Simulation summary

single W adatom at a close-packed step of Ta(110) by DFT (PBEsol) => closest Ta contact distance at the base of the step 2.45 Å, q$_B$ at the foot of the step -0.68 e, absolute value of the Hirshfeld magnetic moment at the step's foot 0.00 μB